{"formula": "ZrHCl2⁻ + H dissociation channel of electron attachment to an isolated ZrH2Cl2 molecule", "xc": "CCSD(T)//ωB97X-D3(BJ)", "remark": "not checked against measurements; a ground state's spin is unsure", "minimum energy thermochemically required for the reaction at 0 K [eV]": 1.73}
{"formula": "polar orthorhombic (Pca21) Hf0.5Zr0.5O2 with La on 12.5% of the cation sites, Ti on 6.25% of the cation sites and compensating vacancies on 3.12% of the O sites", "case": "stress-free, one quasi-random Hf13Zr13La4Ti2O62 cell", "xc": "r2SCAN+rVV10", "average Bader charge of La [e]": 2.15, "average Bader charge of Hf [e]": 2.72, "average Bader charge of Zr [e]": 2.67, "average Bader charge of Ti [e]": 2.31, "average Bader charge of O [e]": -1.34}